bare W(110), tetrakis(dimethylamido)hafnium adsorbed on a full inhibitor layer of trichloro(propyl)silane (bound by Si(nPr)Cl3 → SiC3H7* + 3 Cl*; 1.3 per nm²), 1.48 nm² cell / r²SCAN+rVV10 (remark: the inhibitors move aside, over an unknown barrier) / shortest distance from the molecule's Hf to an inhibitor's Cl: 2.97 Å / shortest distance from the molecule's N to the surface's W: 2.32 Å / height of the precursor's Hf above the undisturbed layer's top heavy atom: -0.2 Å / net Bader charge of the adsorbed molecule: 0.04 e